{"compound": "ZnSnO2", "space_group": "Imma", "method": "HISS", "theoretical VBM–CBM gap [eV]": 2.51}
{"compound": "BiAgCs2Cl6", "space_group": "P4/mmm, #123", "system": "P4/mmm site ordering, fraction of unlike pairs = 67%", "method": "HSE06", "remark": "doubtful: it includes the strain energy of another functional's geometry", "E − E(Fm-3m ordering) [meV atom⁻¹]": 45.23}
{"compound": "Pb2Sn6Se7S", "space_group": "Cm", "system": "+2% biaxial strain in the (010) plane", "method": "mBJ", "hole effective mass (harmonic mean over directions) [m_e]": 0.273}
{"compound": "TiSi2O6", "space_group": "C2, #5", "method": "PBEsol", "volume per atom [Å³/atom]": 14.7}
{"compound": "Cu2RbCsF6", "space_group": "I422, #97", "system": "pressure: 2 GPa", "method": "HSE06", "theoretical VBM–CBM gap [eV]": 0.00}
{"compound": "AsSnPS6", "space_group": "R3, #146", "method": "LAK", "remark": "doubtful: it includes the strain energy of another functional's geometry", "formation enthalpy [eV per atom]": -0.05}
{"compound": "Co4PtMn", "space_group": "Cmmm, #65", "method": "AM05", "net spin moment [μB/atom]": 1.70}
{"compound": "Al2VHfN2", "space_group": "Amm2, #38", "method": "LDA", "density of states within about 0.2 eV of the Fermi energy [states/eV per atom]": 0.567}